formula & space group & case & functional & theoretical electronic band gap [eV] & experimental value \\
\hline
BaCu2P4 & Fddd & - & HSEsol & 0.62 & - \\
CaCoO8S2 & C2/m, monoclinic & - & HISS & 6.54 & - \\
Al6Si5 & R-3c, rhombohedral & -2.4% biaxial strain in the (0001) plane, other dimensions held & DD-RSH-CAM & 0.55 & - \\
zinc-blende Si0.5Ge0.5 & F-43m, cubic & +1.5% shear strain between [001] and [110] & HSE03 & 0.89 & Si0.5Ge0.5 (alloy, amorphous): optical gap 1.45 eV (film, hydrogenated a-Si,Ge:H, about 50 at.% Ge, glow discharge, Tauc plot) \\